Calculations on orthorhombic ZrMoSi in Fmmm, No. 69 with DFT (PBE) yield a density of states within about 0.4 eV of the Fermi level of 0.738 states/eV per atom.

With DFT (PBE), we obtain for orthorhombic BaSrHgBi$_2$ in Ima2, No. 46 a density of states within about 0.4 eV of the Fermi level of 0.229 states/eV per atom.

Calculations on the point defect Nb$_{\mathrm{i}}^{0}$ in hexagonal niobium diselenide in P6$_3$/mmc, No. 194 (supercell size: 36 atoms) with PBE+D3(BJ) yield a density of states within about 0.4 eV of the Fermi level of 0.567 states/eV per atom.

Calculations on the point defect Bi$_{\mathrm{Si}}$ in monoclinic Pt$_2$GeSi in P2$_1$/m, No. 11 (substitution level 1/8) with DFT (r2SCAN) yield a density of states within about 0.4 eV of the Fermi level of 0.262 states/eV per atom.

With DFT (PBE), we obtain for orthorhombic LaCu$_4$Ni in Cmmm, No. 65 a density of states within about 0.4 eV of the Fermi level of 0.533 states/eV per atom.

Calculations on orthorhombic Ge$_2$NbTiO$_8$ in C222, No. 21 with DFT (PBEsol) (remark: doubtful) yield a density of states within about 0.4 eV of the Fermi level of 0.327 states/eV per atom and a spin polarisation near the Fermi level of 35.12 %.

Calculations on orthorhombic Ti$_2$TaNiPd$_2$Ge$_3$ in Amm2, No. 38 with DFT (r2SCAN) yield a density of states within about 0.4 eV of the Fermi level of 0.546 states/eV per atom.

With optB88-vdW, we obtain for the point defect V$_{\mathrm{Se}}^{0}$ in hexagonal NbMoS$_2$Se$_2$ in P-6m2, No. 187 (supercell size: 24 atoms) (remark: doubtful) a density of states within about 0.4 eV of the Fermi level of 0.473 states/eV per atom.

With DFT (PBE), we obtain for the point defect Cu$_{\mathrm{Ni}}$ (next to 8 Co, 2 Mn and 2 Ni) in tetragonal MnCo$_4$Ni$_3$ in P-4m2, No. 115 (doped with 8.33% copper) a density of states within about 0.4 eV of the Fermi level of 1.197 states/eV per atom, a spin polarisation near the Fermi level of -42.19 %, a net spin moment of the cell of 45.19 μB and a largest spin moment on one atom of 3.075 μB.

Calculations on hexagonal Ti$_3$Co$_3$Ge$_2$Si in P-6, No. 174 with RPBE yield a density of states within about 0.4 eV of the Fermi level of 0.745 states/eV per atom.

Calculations on the point defect P$_{\mathrm{C}}$ (next to 3 Si and 1 W) in trigonal WSiC$_2$ in P3m1, No. 156 (doped with 6.25% phosphorus) with r²SCAN+rVV10 yield a density of states within about 0.4 eV of the Fermi level of 0.293 states/eV per atom.

With DFT (PBEsol), we obtain for the point defect Sr$_{\mathrm{Ba}}$ in tetragonal Ba$_2$ZrRuO$_6$ in P4/mmm, No. 123 (substitution level 1/8) a density of states within about 0.4 eV of the Fermi level of 0.379 states/eV per atom, a spin polarisation near the Fermi level of -2.16 %, a net spin moment of the cell of 4.578 μB and a largest spin moment on one atom of 0.607 μB.

Calculations on La substituting for Ba in BaTi2As2O in P4/mmm (1 in 4) with DFT (PBE) yield a density of states within about 0.4 eV of the Fermi level of 0.625 states/eV per atom.

Calculations on the point defect Al$_{\mathrm{B}}$ in rhombohedral ScRh$_3$B in R-3m, No. 166 (substitution level 1/7) with DFT (r2SCAN) yield a density of states within about 0.4 eV of the Fermi level of 0.518 states/eV per atom.

With DFT (r2SCAN), we obtain for Cd substituting for Si in SiAl7 in P4/mmm (1 in 8) a density of states within about 0.4 eV of the Fermi level of 0.377 states/eV per atom.

Calculations on the point defect Bi$_{\mathrm{Nb}}$ in beta-diniobium nitride (substitution level 1/18) with DFT (r2SCAN) yield a density of states within about 0.4 eV of the Fermi level of 0.438 states/eV per atom.